CdSiN2 (Pna21), (010) surface, 10.0 Å film
functional: SevenNet-0 (machine-learned potential)
surface energy γ: 1.51 J/m2

Ge3Pb5 (Fmm2)
functional: GGA-PBEsol
V/N: 33.5 A^3/atom

Sr5Al6 (P-6m2), Ba substituting for Sr (14-fold site), 1 in 20
functional: PET-OMat-S (machine-learned potential)
energy of substitution: 0.13 eV

ordered Cs$_{0.2}$K$_{0.8}$H(010) surface (C2/m), slab thickness = 8.1 Å
functional: WC
valence band maximum below the vacuum level: 3.00 eV

Ga$_{2}$AlBN$_{4}$ (P-42m), neutral vacancy on the N sublattice, 32 atoms per supercell
functional: HSE12s
calculated largest gap near E$_{F}$: 2.890 eV
calculated HOMO-LUMO gap: 1.029 eV
net spin magnetization integrated over the cell: 1 μB
largest on-site spin moment: 0.162 μB

Ni-Cu-Al compound Ni$_{3}$Cu$_{2}$Al (P-3m1), (0001) slab, slab thickness = 6.2 Å
functional: BEEF-vdW
calculated energy band gap: 0.00 eV

Pt$_{3}$SeTe$_{5}$(10-10) surface (P31m), slab thickness = 18.1 Å
functional: GGA-PBEsol
mean density of states in a window of roughly ±0.2 eV centred on E$_{F}$: 0.374 states/eV per atom

Mg-Y-Ru compound Mg$_{3}$Y$_{4}$Ru$_{2}$ (P2/m)
functional: AM05
remark: doubtful: it includes the strain energy of another functional's geometry
ΔE$_{f}$: -0.15 eV per atom

LaCo2 (P6/mmm), (11-20) surface, 7.8 Å film
functional: GGA-PBEsol
work function Φ: 3.36 eV

TaWSSe$_{3}$ (P-6m2), neutral vacancy on the Se sublattice (site 3 of 3), 36-atom cell, chemical potentials of the pure elements
functional: r²SCAN+rVV10
formation energy: 3.54 eV

SrSbO3 (C2/m)
functional: LAK
remark: doubtful: it includes the strain energy of another functional's geometry
ΔE$_{f}$: -2.28 eV per atom

potassium hafnium titanium sulfide (K$_{4}$Hf$_{3}$TiS$_{8}$) (R-3m)
functional: GGA-PBEsol
calculated energy band gap: 0.00 eV

Al-Sc-Cd compound Al$_{2}$ScCd (I4/mmm)
functional: r²SCAN-L
calculated energy band gap: 0.00 eV

BiTeSe$_{4}$ (P2/m), ultrathin sheet, 1-layer-thick film
functional: rVV10
work function Φ: 5.87 eV

SnGe$_{7}$SeTe$_{7}$ (P1), neutral vacancy on the Te sublattice (site 2 of 7), 32-atom cell, chemical potentials of the pure elements
functional: r²SCAN
remark: doubtful: it includes the strain energy of another functional's geometry
formation energy: 1.44 eV

TiMoS4 (Cm)
functional: BEEF-vdW
ΔE$_{f}$: -1.02 eV per atom

Ta$_{2}$GaC MAX phase (P6$_{3}$/mmc), W substituting for Ta, substitution level 1/16
functional: mBEEF
mean density of states in a window of roughly ±0.4 eV centred on E$_{F}$: 0.359 states/eV per atom

trirutile Ta$_{2}$VO$_{6}$, Mo substituting for Ta, substitution level 1/8
functional: GGA-PBEsol
remark: not the ground state; doubtful: the moment doesn't fit the electron count, so bands are partly filled on this k-mesh
calculated HOMO-LUMO gap: 0.000 eV

zirconium zinc sulfide (Zr$_{4}$Zn$_{2}$S) (C2/m), (100) slab, slab thickness = 4.4 Å
functional: LDA
remark: doubtful: it includes the strain energy of another functional's geometry
surface energy γ: 2.05 J/m2

ordered Cd$_{0.5}$Hg$_{0.5}$S, (100)-oriented film, around 10 Å thick, {110} surface in the parent cubic setting, substitutional Se on the outermost S sites
functional: TASK
valence band maximum below the vacuum level: 5.68 eV

BiB$_{2}$O$_{4}$F (P3$_{2}$), Ge substituting for B (next to 1 F and 3 O), substitution level 1/6
functional: r²SCAN
remark: doubtful: the cell isn't fully relaxed
energy of substitution: 4.52 eV

Zr5Sb3As (P63/mcm), Sn substituting for Sb, 1 in 12
functional: r²SCAN+rVV10+SOC
mean density of states in a window of roughly ±0.4 eV centred on E$_{F}$: 0.516 states/eV per atom

hafnium gallium carbide (Hf$_{10}$Ga$_{6}$C) (P-31m), neutral Hf antisite on the Ga site, 34-atom cell, chemical potentials of the pure elements
functional: PET-OMat-S (machine-learned potential)
formation energy: 2.37 eV

Zn4In4PO9 (R3m), middle pair
functional: mBEEF
net spin magnetization integrated over the cell: 2 μB
largest on-site spin moment: 0.346 μB